| crystal | symmetry | functional | result |
|---|---|---|---|
| PtSnTe | Pca2<sub>1</sub> | r²SCAN shifted to the HSE06 gap | refractive index along the a axis at 589 nm 5.38; refractive index n along [010] at λ = 589 nm 5.72; refractive index n in the crystallographic c direction at λ = 589 nm 5.32 |
| C<sub>10</sub>H<sub>18</sub>I<sub>2</sub>O<sub>4</sub>Sn | C2/c | r²SCAN+rVV10 shifted to the HSE06 gap | refractive index at 589 nm nearly normal to the ab plane 1.75; refractive index n along [010] at λ = 589 nm 1.75; refractive index for 589 nm light polarised at an angle of 6° to the a-axis 1.80 |
| Na2SrZn2S4 | C2/m | r²SCAN shifted to the HSE06 gap | refractive index for 589 nm light polarised at an angle of 18° to the a-axis 2.08; refractive index n along [010] at λ = 589 nm 2.14; refractive index (589 nm, 59° from c) 2.18 |
| NaLiNb<sub>2</sub>Se<sub>4</sub> | P-3m1 | r²SCAN shifted to the HSE06 gap | ordinary refractive index at 589 nm 5.34; refractive index n in the crystallographic c direction at λ = 589 nm 3.62 |